Computed values

1. Si6 Ta1 Ti2 in C222, Nb replacing Ta (Nb_Ta), 1 in 4: HSE06 substitution energy E_sub -0.20 eV
2. Bi1 In1 Mn2 O6 in R3, Sb replacing Bi (Sb_Bi), 1 in 4: r2SCAN+rVV10 substitution energy E_sub 0.67 eV
3. ZrCuGa in F-43m, Ti substituting for Zr, 1 in 8: HSE06 substitution energy E_sub 0.74 eV
4. B2 Fe5 Si1 in Fmmm, Al replacing Si (Al_Si), 1 in 4: GGA-PBEsol substitution energy E_sub 1.19 eV
5. F4 Sr1 Zn1 in C2/c, Lu replacing Sr (Lu_Sr), 1 in 4: PBEsol+D3 (remark: doubtful: it includes the strain energy of another functional's geometry) substitution energy E_sub 1.02 eV
6. Ca2 Ge3 Pd4 Si1 in C222, Hf replacing Ca (Hf_Ca), 1 in 6: r2SCAN+SOC (remark: doubtful: it includes the strain energy of another functional's geometry) substitution energy E_sub 1.45 eV
7. Mg3 Nb6 O11 in P-3m1, Er replacing Nb (Er_Nb), 1 in 12: GGA-PBEsol substitution energy E_sub -0.15 eV
8. RhCoZnGa in F-43m, Pb substituting for Ga, 1 in 8: GGA-PBEsol substitution energy E_sub 2.12 eV
9. Ge1 Si5 W3 in Fmm2, In replacing Si (In_Si) (next to 1 Ge, 4 Si and 5 W), 1 in 15: MACE-MPA-0 (machine-learned potential) substitution energy E_sub 2.60 eV
10. Cd2 Mg1 O4 Zn1 in Cm, La replacing Mg (La_Mg) (site 1 of 2), 1 in 4: rMS-RPBEl (remark: doubtful: it includes the strain energy of another functional's geometry) substitution energy E_sub -1.80 eV
11. rutile GeO2 in P42/mnm, Mo substituting for Ge, 1 in 16: r²SCAN substitution energy E_sub 0.11 eV
12. zinc diarsenide in P43212, Hg replacing Zn (Hg_Zn), 1 in 16: SevenNet-0 (machine-learned potential) substitution energy E_sub 0.54 eV